With DFT-HSE06, we obtain for Hf3TiRh2 [P4mm] a ΔHf of -0.71 eV atom⁻¹.
With DFT-r2SCAN, we obtain for Hf3C2N [P-3m1] (+5.4% shear strain between [0001] and [1-100]) a lowest zone-centre optic mode frequency (negative when imaginary) of 98.04 cm⁻¹.
Calculations on BaSrGa2Al2 [P4mm] with DFT-PBEsol yield a bulk modulus B0 of 35 GPa.
With DFT-PBEsol, we obtain for YScZn2 [Fm-3m] an electronic density of states near the Fermi level (within about 0.2 eV) of 1.057 states/eV per atom, an average Fermi velocity of 2.802 10⁵ m/s, a direction-averaged Drude plasma frequency of 3.868 eV and a mean ρ0 × λ over crystal directions of 11.76 10⁻¹⁶ Ω m².
Calculations on Hf2Zr3N4 [P-3m1] with DFT-HSE06 yield an electronic density of states near the Fermi level (within about 0.2 eV) of 0.334 states/eV per atom.
With DFT-HSE06, we obtain for Pt2Se2ClF3 [P1] a theoretical minimum direct band gap of 2.540 eV.
Calculations on CoNi7 [Fm-3m] with DFT-HSE06 yield a maximum local spin moment of 2.149 μB, a νH of 0.220, a polycrystalline longitudinal sound velocity of 5.262 km/s, a polycrystalline shear wave velocity of 3.153 km/s and a Debye characteristic temperature from elastic data of 467.7 K.
With DFT-HSE06, we obtain for Mg2TiAl [F222] a theoretical band-gap energy of 0.00 eV.
With DFT-r2SCAN, we obtain for Y2ScAg3 [P4/mmm] a theoretical band-gap energy of 0.00 eV.
Calculations on Zn2Ge [Fm-3m] with HISS (remark: without LO-TO splitting) yield a maximum zone-center phonon frequency (no LO-TO splitting) of 161 cm⁻¹.
With DFT-PBEsol, we obtain for Cu3AsS4 [P-43m] (+2% strain applied along the [110] axis) a lowest zone-centre optic mode frequency (negative when imaginary) of 79.46 cm⁻¹.
Calculations on Mg2Al2S3Te2 [P-3m1] with MACE-MPA-0+D3(BJ) (machine-learned potential) yield a bulk modulus B0 of 40 GPa.
With AM05, we obtain for LiRuF6 [R-3] a net magnetization of 0.38 μB/atom.
With GFN1-xTB (tight binding), we obtain for W3SnS6Se2 [P3m1] (remark: doubtful: it relaxed to a cell whose proportions differ from the given one's by over 8%) a volume per atom of 17.4 Å³/atom.
Calculations on CsLuScF7 [Amm2] with DFT-r2SCAN yield a ΔHf of -4.10 eV atom⁻¹.
With MACE-MPA-0 (machine-learned potential), we obtain for Ti4PAsBiSb [P2/m] (ε_biax = +1.5% in the (001) plane) (remark: without LO-TO splitting) a maximum zone-center phonon frequency (no LO-TO splitting) of 383 cm⁻¹.
Calculations on SnSi3 [Cmcm] (ε_biax = -1% in the (001) plane) with LAK yield a theoretical band-gap energy of 0.00 eV.
Calculations on TaAu2Cu [P4/mmm] with DFT-PBEsol yield a ΔHf of -0.08 eV atom⁻¹.
Calculations on Pt2CuB [P-3m1] (fixed Pt2AgB cell) with DFT-HSE06 yield a theoretical band-gap energy of 0.00 eV.
Calculations on Pb4CdSTe4 [R-3m] (P = 8 GPa) with SG4 (remark: doubtful: the gap is so narrow that the bands may be crossed or inverted) yield a theoretical band-gap energy of 0.06 eV.
Calculations on ZrNbAs2 [P63mc] with optB88-vdW (remark: doubtful: it includes the strain energy of another functional's geometry) yield a ΔHf of -0.77 eV atom⁻¹.
With DFT-HSE06, we obtain for La6MoO12 [R-3] a theoretical band-gap energy of 3.92 eV.
With DFT-HSE06, we obtain for FeB-type TiSi [Pnma] (+2.25% shear strain between [100] and [010]) (remark: without LO-TO splitting) a maximum zone-center phonon frequency (no LO-TO splitting) of 475 cm⁻¹.
With DFT-PBEsol, we obtain for Cu4ZnAl [C2/m] (ε_biax = +0.75% in the (100) plane) a lattice constant a of 8.233 Å, a cell parameter along the b axis of 3.504 Å, a lattice parameter c of 5.371 Å, a crystallographic density Dx of 7.858 g/cm^3, a mean distance to the closest neighbouring atom of 2.554 Å and a shortest Zn–X distance (X in the first shell) of 2.558 Å.
Calculations on CdZn3Se3Te [Cm] (-1.5% uniaxial strain along [001]) with DFT-HSE06 yield a volume per atom of 25.8 Å³/atom.
With HSEsol+SOC, we obtain for MoO2I2 [C2/c] (at 2 GPa) a theoretical band-gap energy of 0.00 eV.
With PET-OMat-S (machine-learned potential), we obtain for Fe6Pt4NiPd [I4/mmm] a ΔHf of -0.16 eV atom⁻¹.
With DFT-PBEsol, we obtain for Al2CoRh3Ni2 [Fmmm] an electronic density of states near the Fermi level (within about 0.4 eV) of 1.055 states/eV per atom, a spin polarisation in the vicinity of the Fermi level of -25.46 %, a VRH shear modulus G of 92.92 GPa, a Young's modulus (Voigt–Reuss–Hill average) of 244.0 GPa, a frequency of the highest optical mode at Γ in the computed cell of 381.3 cm⁻¹ and a maximum local spin moment of 1.300 μB.
Calculations on t-Se (ε_biax = -2.25% in the (10-10) plane) with r2SCAN+D3(BJ) yield a lowest zone-centre optic mode frequency (negative when imaginary) of 108.2 cm⁻¹.
Calculations on LaBiO4 [C2/c] with DFT-PBEsol (remark: doubtful) yield a direction-averaged hole mass mh (harmonic mean) of 2.220 m₀.
Calculations on TiSi3C4 [Pmm2] with DFT-HSE06 yield a ΔHf of -0.20 eV atom⁻¹.
With PET-OMAD-S (machine-learned potential), we obtain for GaAl2As2Sb [Imm2] a VRH shear modulus G of 34.49 GPa, a Young's modulus (Voigt–Reuss–Hill average) of 86.83 GPa, a νH of 0.259, a hardness (Vickers, empirical estimate) of 5.208 GPa, a polycrystalline longitudinal sound velocity of 4.890 km/s and a polycrystalline shear wave velocity of 2.790 km/s.